Calculations on C_Zr in ordered Hf0.5Zr0.5O2 (P-1, No. 2) (ordered alloy) with r²SCAN (remark: this charge state isn't settled) yield a local magnetic moment on the C atom in charge state +3, within its PAW sphere of 0.00 μB and a local magnetic moment on the C atom in charge state -1, within its PAW sphere of 0.43 μB.